First-principles data

compound; space group; functional; result
Hf4N3; R-3m; r2SCAN; "Allen–Dynes logarithmic average frequency 25.6 meV; London magnetic penetration depth of the defect-free crystal from r2SCAN 58 nm; intrinsic coherence length ξ_0 from r²SCAN 178 nm; superconducting gap variation over the Fermi surface (r2SCAN) 67 %; λ_ep⟨(ħω)²⟩ with the r²SCAN functional 792 meV²"
NpBa6O8; Fm-3m; HSE06; calculated energy gap 2.54 eV
orthorhombic Ba2SiO4; Pnma; r2SCAN0; calculated energy gap 7.55 eV
Sn2Bi2Te5; P-3m1; r2SCAN+rVV10; "splitting between the lowest and next conduction bands at the conduction band minimum 0.19 eV; minimum splitting between the top two valence bands near the VBM 0.29 eV; minimum eigenvalue of the hole effective-mass tensor 0.24 m_0; largest principal effective mass of holes 0.71 m_0; abs(E_v↑ − E_v↓) 0.00 eV; splitting between the top two valence bands at the VBM 0.53 eV"